Calculated properties

* BaLaPdAu intermetallic (Pmmn, #59): r2SCAN+rVV10 calculated bandgap energy 0.00 eV
* LiLu2CuSe4 (lithium lutetium copper selenide) (R3m, #160): HSE06 calculated bandgap energy 1.99 eV
* B8Cu16Ga6S32ZnZr (C2, #5): r2SCANh calculated bandgap energy 1.66 eV
* Ba13Au14Bi14 intermetallic (P-3m1, #164): r²SCAN calculated bandgap energy 0.00 eV
* CsNbTeO6 (Imma): HSE06 calculated bandgap energy 4.17 eV
* ordered CdSe0.2S0.8 (R3m, #160): HSE06 calculated bandgap energy 1.71 eV
* Cs3O4Sb (Pnma, #62): HSE06 calculated bandgap energy 4.65 eV
* NNaSSi (Pca2_1, #29): HSE06 calculated bandgap energy 4.79 eV